PBE predicts that In at a substitutional site (site 1 of 2) in ST12 germanium (1/24 substitution) has a calculated highest occupied to lowest unoccupied eigenvalue gap of 0.000 eV and a calculated largest spacing between adjacent energy levels near the Fermi level of 0.221 eV.
PBE+SOC gives a thin (110)-oriented layer of BeNi (~11 Å thick) a WF of 5.1 eV.
PET-OMat-S (machine-learned potential) gives the (101̄0) 211 MAX phase vanadium aluminum carbide surface (thickness t = 7.6 Å) a γ_surf of 2.9 J/m^2.
r2SCAN predicts that face-centered cubic aluminum has a near-Fermi-level density of states (DOS, window half-width ≈ 0.2 eV) of 0.357 states/eV per atom and an average electron speed at the Fermi level of 15.34 10⁵ m/s.
LDA predicts that the (110) rocksalt scandium nitride surface (thickness t = 6.3 Å) has an ionisation energy of 3.8 eV.
r2SCAN predicts that a substitutional As impurity at the S site (3-fold site) in a sheet of ordered Bi₂S₁.₅Te₁.₅ (1/6 substitution) has a largest local spin magnetic moment μ_spin of 0.240 μB.
PET-OMAD-S+D3(BJ) (machine-learned potential) predicts that ordered ZnTe₀.₇₅Se₀.₂₅ (P4̄3m) has a volume per atom of 26 Å^3/atom.
LDA predicts that a neutral vanadium antisite on the Hf site in Hf₂TiVO₈ (P2/m) (24 atoms per supercell, pure elements as reference) (remark: doubtful: it includes the strain energy of another functional's geometry) has a formation enthalpy of 3.8 eV.